DFT results

Within r2SCAN, interstitial H in amorphous In-Y oxide (In:Y = 5:1) (remark: a learned potential made the glass; not checked against measurements; the RPA puts such levels lower in energy; some of its traps are shallow in r2SCAN, and may ionise in a larger cell) is found to have a std. dev. of the charge-state transition level ε(+1/-1) over sites of 0.19 eV and a standard deviation over sites of the transition level ε(+1/-1), including any exothermic hop at each charge of 0.19 eV.

Within DD-PBE0, vacant O site in amorphous Sn–Zn oxide (Sn:Zn = 1:2) (remark: a learned potential made the glass; not checked against measurements; some of its traps are shallow in r2SCAN, and may ionise in a larger cell) is found to have a std. dev. of the charge-state transition level ε(+2/0) over sites of 0.45 eV, a standard deviation over sites of the transition level ε(+2/0), including any exothermic hop at each charge of 0.44 eV and a site-to-site spread (SD) of the +2/0 CTL, both charge states held at one site of 0.31 eV.

a-In-Si-Zn-O (In:Si:Zn = 3:1:2) containing an H_i defect was studied in HSE06 (relaxed in HSE06) (remark: a learned potential made the glass; not checked against measurements; the RPA puts such levels lower in energy; some of its traps are shallow in r2SCAN, and may ionise in a larger cell), where its std. dev. of the charge-state transition level ε(+1/-1) over sites equals 0.26 eV and its standard deviation over sites of the transition level ε(+1/-1), including any exothermic hop at each charge equals 0.25 eV.

Within r2SCAN, an O vacancy holding one H in amorphous In-Ga-Sn oxide (In:Ga:Sn = 1:1:1) (remark: a learned potential made the glass; not checked against measurements; the RPA puts such levels lower in energy; some of its traps are shallow in r2SCAN, and may ionise in a larger cell; at some sites another trap is over 1 eV lower) is found to have a std. dev. of the charge-state transition level ε(+1/-1) over sites of 0.23 eV and a standard deviation over sites of the transition level ε(+1/-1), including any exothermic hop at each charge of 0.32 eV.

Within r2SCAN, Cl on O's site in amorphous In-Ga-Zn oxide (In:Ga:Zn = 3:2:1) (remark: a learned potential made the glass; not checked against measurements; some of its traps are shallow in r2SCAN, and may ionise in a larger cell) is found to have a std. dev. of the charge-state transition level ε(+1/-1) over sites of 0.31 eV.

Within HSE06, a V_O+2H complex in a-GaZnO (Ga:Zn = 1:5) (remark: a learned potential made the glass; not checked against measurements; the RPA puts such levels lower in energy) is found to have a std. dev. of the charge-state transition level ε(+2/0) over sites of 0.32 eV and a standard deviation over sites of the transition level ε(+2/0), including any exothermic hop at each charge of 0.32 eV.

a V_O+2H complex in a-InGaO (In:Ga = 1:5) was studied in r2SCAN (remark: a learned potential made the glass; not checked against measurements; the RPA puts such levels lower in energy), where its std. dev. of the charge-state transition level ε(+2/0) over sites equals 0.23 eV and its standard deviation over sites of the transition level ε(+2/0), including any exothermic hop at each charge equals 0.24 eV.

H_O in a-InSbO (In:Sb = 5:1) was studied in r2SCAN (remark: a learned potential made the glass; not checked against measurements; the RPA puts such levels lower in energy; some of its traps are shallow in r2SCAN, and may ionise in a larger cell), where its std. dev. of the charge-state transition level ε(+1/-1) over sites equals 0.09 eV and its standard deviation over sites of the transition level ε(+1/-1), including any exothermic hop at each charge equals 0.20 eV.